DFT results

PBEsol gives LiZr3In4 in I4/mmm a formation energy of -0.4 eV/atom.
perturbation theory (r2SCAN) predicts that Na3CuTe2 in Pnma has an electronic permittivity, as AMSET was given it of 5.6.